Simulation summary

* NH<sub>3</sub>-facilitated water attack on cluster-modeled SiCN (Si(CH<sub>3</sub>)(OH)<sub>2</sub>-NHSiH<sub>3</sub>) with Si-N bond rupture in an aqueous medium, 3 further explicit waters, etchant at 1 mol/L, associative path: ωB97M-V/SMD//B3LYP-D4 (remark: this method missed its lab check) electronic energy of the product complex relative to the separated reactants -79.7 kJ/mol
* F⁻ attack, with NH<sub>4</sub>⁺, on the Si-Si bond of Si(OH)F-Si in water, at an edge site of a ten-atom Si cluster capped with H that models a Si(100) surface, 3 further explicit waters, etchant at 1 mol/L, its parts already together, associative path: ωB97M-V/SMD//B3LYP-D4 (remark: this method missed its lab check) electronic energy of the product complex relative to the separated reactants -130.7 kJ/mol
* Hf–O bond cleavage by F⁻ in the hafnium silicate cluster model Hf(OSiH<sub>3</sub>)<sub>2</sub>(OH)-OSiH<sub>3</sub> in aqueous solution, 3 further explicit waters, etchant at 1 mol/L, a path on which the metal first binds the new group: ωB97M-V/SMD//B3LYP-D4 (remark: this method missed its lab check; includes the metal's uptake of water; the metal may hold too few waters; forms with a further bridge, which can be much lower, were left out) electronic energy of the product complex relative to the separated reactants -132.7 kJ/mol
* acid hydrolysis of the Si–O bond in SiF<sub>3</sub>-OAl(OH)<sub>2</sub>(H<sub>2</sub>O) (aluminum silicate cluster model) with H<sub>3</sub>O⁺ in aqueous solution, 3 further explicit waters, etchant at 1 mol/L, associative path: ωB97M-V/SMD//B3LYP-D4 (remark: this method missed its lab check; includes the metal's uptake of water; the metal may hold too few waters; forms with a further bridge, which can be much lower, were left out) electronic energy of the product complex relative to the separated reactants -82.9 kJ/mol
* aqueous-phase hydrolysis of the Si-Ge linkage by water in the Si(OH)<sub>3</sub>-Ge(SiH<sub>3</sub>)<sub>3</sub> cluster representing SiGe, 3 further explicit waters, in pure water, associative path: ωB97M-V/SMD//B3LYP-D4 (remark: this method missed its lab check) electronic energy of the product complex relative to the separated reactants -117.5 kJ/mol
* the aqueous cleavage of the Si-O bond of SiF3-OHf(OH)3 (a cluster model of a silicate of Hf) by H3PO4, 3 further explicit waters, etchant at 1 mol/L, associative path: ωB97M-V/SMD//B3LYP-D4 (remark: this method missed its lab check; includes the metal's uptake of water; the metal may hold too few waters; forms with a further bridge, which can be much lower, were left out) electronic energy of the product complex relative to the separated reactants -123.9 kJ/mol
* aqueous Si-O scission with HF<sub>2</sub>⁻ as the etching species (Si(OSiH<sub>3</sub>)(OH)<sub>2</sub>-OSiH<sub>3</sub> cluster for SiO<sub>2</sub>), 2 further explicit waters, etchant at 1 mol/L, associative path: ωB97M-V/SMD//B3LYP-D4 (remark: this method missed its lab check) electronic energy of the product complex relative to the separated reactants -55.9 kJ/mol